Computed values

PET-MAD-S 1.6 (machine-learned potential) gives trigonal K₂Fr₄I₅Cl [P-3m1, No. 164] a Voigt–Reuss–Hill shear modulus of 4.67 GPa, a Hill-averaged Young's modulus of 12.13 GPa, a C11 of 14.76 GPa, a C12 of 6.05 GPa, a C13 of 8.11 GPa and a C33 of 16.08 GPa.
DFT-PBEsol gives V2OF4 [C2/c] a Voigt–Reuss–Hill shear modulus of 41.94 GPa, a Hill-averaged Young's modulus of 107.5 GPa, a maximum local spin moment of 1.530 μ_B, a Poisson's ratio (Hill) of 0.282, a longitudinal wave velocity of the polycrystalline aggregate of 5.893 km s⁻¹ and a vt (polycrystal) of 3.246 km s⁻¹.
MACE-MPA-0 (machine-learned potential) gives hexagonal AlAgY [P-6m2, No. 187] a Voigt–Reuss–Hill shear modulus of 37.39 GPa, a Hill-averaged Young's modulus of 94.18 GPa, a C11 of 129.6 GPa, a C12 of 52.00 GPa, a C13 of 40.55 GPa and a C33 of 81.32 GPa.
PET-OMat-S (machine-learned potential) predicts that cubic InZr₃B [Pm-3m, No. 221] has a Voigt–Reuss–Hill shear modulus of 71.91 GPa, a Hill-averaged Young's modulus of 177.4 GPa, a C11 of 222.1 GPa, a C12 of 55.60 GPa, a C44 of 65.20 GPa and a Poisson's ratio (Hill) of 0.234.
DFT-PBEsol predicts that BaSr8As6 [R-3] has a Voigt–Reuss–Hill shear modulus of 16.99 GPa, a Hill-averaged Young's modulus of 43.76 GPa, a C11 of 67.72 GPa and a C12 of 30.02 GPa.
MEAM (force field) predicts that TiV [P4/nmm] has a Voigt–Reuss–Hill shear modulus of 121.2 GPa, a Hill-averaged Young's modulus of 279.9 GPa, a C11 of 309.1 GPa, a C12 of 67.17 GPa, a C13 of 24.28 GPa and a C33 of 365.6 GPa.
PET-OMat-S (machine-learned potential) predicts that Ir12CoRu2 [I4/m] has a Voigt–Reuss–Hill shear modulus of 207.2 GPa, a Hill-averaged Young's modulus of 510.3 GPa, a C11 of 562.8 GPa, a C12 of 178.2 GPa, a C13 of 210.6 GPa and a C33 of 527.5 GPa.
PET-OMAD-S (machine-learned potential) gives monoclinic Pt₄Ta₃HfSi₄ [Pm, No. 6] a Voigt–Reuss–Hill shear modulus of 77.13 GPa, a Hill-averaged Young's modulus of 206.2 GPa, a highest Gamma-point phonon wavenumber of the calculated cell of 402.7 cm^-1, an energy relative to the composition-weighted average of HfPtSi and TaPtSi in their Pnma forms of 0.772 meV atom⁻¹, a Poisson's ratio (Hill) of 0.337 and a longitudinal wave velocity of the polycrystalline aggregate of 4.601 km s⁻¹.
PET-OMAD-S (machine-learned potential) predicts that orthorhombic Cd₂Zn₂Pt₄La₃ [Imm2, No. 44] has a Voigt–Reuss–Hill shear modulus of 17.44 GPa, a Hill-averaged Young's modulus of 49.18 GPa, a highest Gamma-point phonon wavenumber of the calculated cell of 173.2 cm^-1, an energy relative to the composition-weighted average of La₃Pt₄Zn₄ and La₃Pt₄Cd₄ in their Immm forms of 9.418 meV atom⁻¹, a Poisson's ratio (Hill) of 0.410 and a longitudinal wave velocity of the polycrystalline aggregate of 3.227 km s⁻¹.
MACE-MPA-0 (machine-learned potential) gives monoclinic Al₂Zn₃Ag₃ [C2/m, No. 12] a Voigt–Reuss–Hill shear modulus of 17.86 GPa, a Hill-averaged Young's modulus of 49.58 GPa, a Poisson's ratio (Hill) of 0.388, a longitudinal wave velocity of the polycrystalline aggregate of 3.686 km s⁻¹, a vt (polycrystal) of 1.575 km s⁻¹ and a θD from elastic constants of 208.0 K.
SevenNet-0 (machine-learned potential) gives Gd2Ge2O7 [C2/m] a Voigt–Reuss–Hill shear modulus of 40.38 GPa, a Hill-averaged Young's modulus of 108.8 GPa, a Poisson's ratio (Hill) of 0.346, a longitudinal wave velocity of the polycrystalline aggregate of 5.460 km s⁻¹, a vt (polycrystal) of 2.646 km s⁻¹ and a θD from elastic constants of 359.2 K.
DFT-PBEsol predicts that Pb4SnSe5 [C2/m] has a Voigt–Reuss–Hill shear modulus of 30.10 GPa, a Hill-averaged Young's modulus of 76.11 GPa, a Poisson's ratio (Hill) of 0.264, a longitudinal wave velocity of the polycrystalline aggregate of 3.433 km s⁻¹, a vt (polycrystal) of 1.943 km s⁻¹ and a θD from elastic constants of 211.9 K.